DFT (r2SCAN) gives hexagonal BaTiAs₂ [P6₃/mmc] a lowest optical phonon frequency at Γ (imaginary shown as negative) of 65.53 cm-1. HSE12s predicts that Heusler ScCu₂In [Fm-3m] has a lowest optical phonon frequency at Γ (imaginary shown as negative) of 119.9 cm-1. DD-PBE0 predicts that orthorhombic InGa₂Al₃As₆ [Pmm2] has a calculated lowest direct band-gap energy E_dir of 1.376 eV. DFT (r2SCAN) gives Ta2Pb [I4/mmm] (-2.4% biaxial strain in the (110) plane) an out-of-plane strain ε_⊥ for the (110) orientation of 1.599 %. rMS-RPBEl gives rhombohedral In₂Ga₃As₃Bi₂ [R3m] (remark: doubtful: the cell isn't fully relaxed) a V/N of 29 Å^3/atom. B3PW91 predicts that tetragonal CdZn₄Te₅ [I-4m2] has a calculated bandgap of 2.2 eV. HISS gives cubic MgRh₂In [Fm-3m] (remark: without LO-TO splitting) an ω_max(Γ) of 291 cm-1. HSE03 gives monoclinic HfSnGe₂O₈ [Cm] (remark: doubtful) a directionally averaged hole effective mass (harmonic mean) of 5.893 m_e.